First-principles data

With r2SCAN meta-GGA, we obtain for NNbTi2Zn in P4/mmm, #123 a product of resistivity and electron mean free path along the least favourable axis of 42.6 ×10⁻¹⁶ Ω m².
With r2SCAN+rVV10, we obtain for Bi5La4Y in I4/m, #87 a product of resistivity and electron mean free path along the least favourable axis of 160 ×10⁻¹⁶ Ω m².
Calculations on La2Pt3Si4Ta in P-4m2, #115 with r2SCAN meta-GGA yield a product of resistivity and electron mean free path along the least favourable axis of 72.6 ×10⁻¹⁶ Ω m².
Calculations on Sr2RhGe in R3m with r2SCAN+rVV10 yield a product of resistivity and electron mean free path along the least favourable axis of 42.9 ×10⁻¹⁶ Ω m².
With r2SCAN meta-GGA, we obtain for MnPt9Sn2 in P4/mmm, #123 a product of resistivity and electron mean free path along the least favourable axis of 22.8 ×10⁻¹⁶ Ω m² and a spin polarisation of the current of 26 %.
With r2SCAN meta-GGA, we obtain for AuLa2Zn in Pmma, #51 a product of resistivity and electron mean free path along the least favourable axis of 18.8 ×10⁻¹⁶ Ω m².
With r2SCAN meta-GGA, we obtain for Ga2Sr2Zn3 in C2/m, #12 a product of resistivity and electron mean free path along the least favourable axis of 34.6 ×10⁻¹⁶ Ω m².
With r2SCAN+rVV10, we obtain for La3Te2S2 in C2/m a product of resistivity and electron mean free path along the least favourable axis of 67.8 ×10⁻¹⁶ Ω m².